Calculated properties

Calculations on Ge3C2 [Imm2] with PBEsol yield a formation energy of 0.48 eV/atom.
With r2SCAN+rVV10, we obtain for Ag4SiCO6 [Pm] (remark: doubtful: it includes the strain energy of another functional's geometry) a formation energy of -1.20 eV/atom.
With HSE06, we obtain for Cu5Au4Pt [P4/mmm] (remark: doubtful: it includes the strain energy of another functional's geometry) a formation energy of -0.12 eV/atom.
With HSE06, we obtain for GaInMn2La6S14 [P3] (remark: not the ground state) a formation energy of -1.90 eV/atom.
Calculations on IrTaTi2 [P4/mmm] with PBEsol yield a formation energy of -0.50 eV/atom.
With MACE-MPA-0 (machine-learned potential), we obtain for GaAlAs2 [P-3m1] a formation energy of -0.12 eV/atom.
With LDA, we obtain for Y3AlSe2 [Immm] a formation energy of -1.42 eV/atom.
Calculations on Hf3ZrIr4Ni4 [Cm] with PET-OMat-S (machine-learned potential) yield a formation energy of -0.68 eV/atom.
Calculations on Pt8Sr2Sb5P7 [P1] with r²SCAN yield a formation energy of -0.76 eV/atom.
With r2SCAN+rVV10, we obtain for Ni2As [Fm-3m] a formation energy of -0.21 eV/atom.
With rev-vdW-DF2, we obtain for Ni10Al2Se3S [Amm2] a formation energy of -0.44 eV/atom.
When As2S5 (phase not stated) is measured, the formation enthalpy is -35 kcal/mol, or -0.217 eV/atom (298 K). Calculations on As2S5 [Fdd2] with SOGGA11 (remark: doubtful: it relaxed to a cell whose proportions differ from the given one's by over 8%) yield a formation energy of 0.02 eV/atom.
Calculations on GaCa4P [P4/mmm] with HSE06 yield a formation energy of -0.65 eV/atom.
Calculations on IrMn3Ti3Hf [Pmmm] with SevenNet-0 (machine-learned potential) yield a formation energy of -0.45 eV/atom.
With r²SCAN, we obtain for MgBaS2 [Pnma] a formation energy of -2.06 eV/atom.
With optB88-vdW, we obtain for InZn2Au2 [I4/mmm] (remark: doubtful: it includes the strain energy of another functional's geometry) a formation energy of -0.17 eV/atom.
With MACE-MPA-0 (machine-learned potential), we obtain for SnRuVTi [F-43m] a formation energy of -0.31 eV/atom.
Calculations on CoPTe [P2_13] with LDA (remark: doubtful: it includes the strain energy of another functional's geometry) yield a formation energy of -0.32 eV/atom.
Calculations on AlNi2Hf2Sb [I-42d] with r²SCAN yield a formation energy of -0.71 eV/atom.
With PBEsol, we obtain for HgKS [C2/m] a formation energy of -0.68 eV/atom.
With HSE06, we obtain for LiAu2PO4 [I-4] (remark: doubtful: it includes the strain energy of another functional's geometry) a formation energy of -1.28 eV/atom.
With HSE06, we obtain for Rb2KNb3O9 [P3m1] a formation energy of -2.53 eV/atom.
Calculations on VTeSe4 [P-1] with r2SCAN+D3(BJ) yield a formation energy of -0.34 eV/atom.
Calculations on Pd8BaP2 [C2/m] with PBEsol yield a formation energy of -0.59 eV/atom.